r2SCAN+rVV10 predicts that the reaction SiH4(g) → SiH3* + H* (dissociative adsorption; SiH3 goes to the Ge atom and H to the Si atom) at the two atoms of one dimer (bare Si and bare Ge) on otherwise H-covered Si(001)-2×1 (2.36 nm² cell) has a length of the new Si-Ge bond in the product of 2.37 Å and a length of the new H-Si bond in the product of 1.49 Å.